DFT results

tetragonal Mg12RhIn3 intermetallic (P4/mmm, No. 123), lead dopant on an indium site (PbIn) (site 2 of 2), 1 in 6
functional: r2SCAN
electronic density of states near the Fermi level (within about 0.4 eV): 0.397 states/eV per atom

orthorhombic Ru2Co3NiAl6 intermetallic (Pmmm, No. 47), neutral carbon interstitial (C_i), 24-atom cell
functional: BEEF-vdW
electronic density of states near the Fermi level (within about 0.4 eV): 0.431 states/eV per atom
spin polarization ratio near the Fermi energy: 5.86 %
total magnetization of the cell: 1.55 μ_B
highest spin magnetic moment among all atomic sites: 0.352 μ_B

trigonal Si3C (P-3m1, No. 164), arsenic dopant on a silicon site (AsSi) (next to 1 C), 16.7% As
functional: OFR2
electronic density of states near the Fermi level (within about 0.4 eV): 0.244 states/eV per atom

tetragonal ZrTiPd intermetallic (P4/nmm, No. 129), hafnium dopant on a zirconium site (HfZr), 1 in 8
functional: r2SCAN
electronic density of states near the Fermi level (within about 0.4 eV): 0.753 states/eV per atom

MnP-type PtSi, iron dopant on a platinum site (FePt), 1 in 16
functional: r2SCAN+rVV10
electronic density of states near the Fermi level (within about 0.4 eV): 0.239 states/eV per atom

tetragonal SrScPt2Zn intermetallic (I-4m2, No. 119), neutral oxygen interstitial (O_i), 25-atom cell
functional: PBEsol
electronic density of states near the Fermi level (within about 0.4 eV): 0.474 states/eV per atom

HfFe4Pd (F-43m), neutral Hf-on-Fe antisite, 24-atom cell
functional: r2SCAN
electronic density of states near the Fermi level (within about 0.4 eV): 0.710 states/eV per atom
spin polarization ratio near the Fermi energy: -44.76 %
total magnetization of the cell: 33.82 μ_B
highest spin magnetic moment among all atomic sites: 2.638 μ_B

monoclinic Cd6S5Se (P2/m, No. 10), phosphorus dopant on a selenium site (PSe), 1 in 4
functional: PBEsol
electronic density of states near the Fermi level (within about 0.4 eV): 0.241 states/eV per atom

hexagonal PdAuO2 (palladium gold oxide) (P6_3/mmc, No. 194), neutral gold antisite on the palladium site (AuPd), 32-atom cell
functional: rVV10
electronic density of states near the Fermi level (within about 0.4 eV): 0.583 states/eV per atom

orthorhombic In5Ga2Sb7 (indium gallium antimonide) (F222, No. 22)
functional: LDA
electronic density of states near the Fermi level (within about 0.4 eV): 0.436 states/eV per atom

monoclinic In2BiO5 (indium bismuth oxide) (C2/c, No. 15)
functional: rev-vdW-DF2
remark: doubtful: the average over energy may be far from the value at the Fermi level itself, and can even change the other way
electronic density of states near the Fermi level (within about 0.4 eV): 0.263 states/eV per atom

hexagonal URhGa intermetallic (P-62m, No. 189), neutral uranium interstitial (U_i), 27-atom cell
functional: PBEsol
electronic density of states near the Fermi level (within about 0.4 eV): 1.643 states/eV per atom
spin polarization ratio near the Fermi energy: 26.82 %
total magnetization of the cell: 7.775 μ_B
highest spin magnetic moment among all atomic sites: 1.400 μ_B

Ta2TiNb3Mo10 (Amm2)
functional: r2SCAN
electronic density of states near the Fermi level (within about 0.4 eV): 0.645 states/eV per atom
excess enthalpy over a mechanical mixture of I4/mmm TaNb2Mo5 and I4/mmm TaTi2Mo5: -6.284 meV atom⁻¹

CaY2In9 (P4/mmm), Ag substituting for In (site 1 of 4), 1 in 18
functional: r2SCAN
electronic density of states near the Fermi level (within about 0.4 eV): 0.395 states/eV per atom

Ba2Zn4AlSn3 (C222), Cu substituting for Zn (site 2 of 3), 1 in 12
functional: r2SCAN+rVV10
electronic density of states near the Fermi level (within about 0.4 eV): 0.300 states/eV per atom

MgLa3Al2 (P-3m1)
functional: LDA
electronic density of states near the Fermi level (within about 0.4 eV): 0.765 states/eV per atom

tetragonal Ti2NbMo5 intermetallic (I4/mmm, No. 139)
functional: HSE03
electronic density of states near the Fermi level (within about 0.4 eV): 0.924 states/eV per atom

orthorhombic Sc3In5 intermetallic (Cmmm, No. 65), neutral indium-site vacancy (VIn) (site 2 of 3), 32-atom cell
functional: vdW-DF3-opt2
electronic density of states near the Fermi level (within about 0.4 eV): 0.701 states/eV per atom

Ta2Si (I4/mcm), Ir substituting for Ta, 1 in 16
functional: PBEsol
electronic density of states near the Fermi level (within about 0.4 eV): 0.580 states/eV per atom

tetragonal YZr2Ga9 intermetallic (P4/mmm, No. 123), titanium dopant on a zirconium site (TiZr), 1 in 4
functional: r2SCAN
electronic density of states near the Fermi level (within about 0.4 eV): 0.379 states/eV per atom

Hf3Zr3MnSn2 (P-62m), As substituting for Sn, 16.7% As
functional: SCAN+rVV10
electronic density of states near the Fermi level (within about 0.4 eV): 0.958 states/eV per atom

trigonal CoCuAl intermetallic (P3m1, No. 156), neutral copper-site vacancy (VCu), 27-atom cell
functional: PBEsol
electronic density of states near the Fermi level (within about 0.4 eV): 0.852 states/eV per atom
spin polarization ratio near the Fermi energy: -39.66 %
total magnetization of the cell: 9.082 μ_B
highest spin magnetic moment among all atomic sites: 1.072 μ_B

tetragonal Mg3WPt12 intermetallic (P4/mmm, No. 123), neutral platinum-site vacancy (VPt) (site 2 of 5), 32-atom cell
functional: optB86b-vdW
electronic density of states near the Fermi level (within about 0.4 eV): 0.703 states/eV per atom

Nb10Ge7 (P-31m), neutral H interstitial, 34-atom cell
functional: HSE06
electronic density of states near the Fermi level (within about 0.4 eV): 0.401 states/eV per atom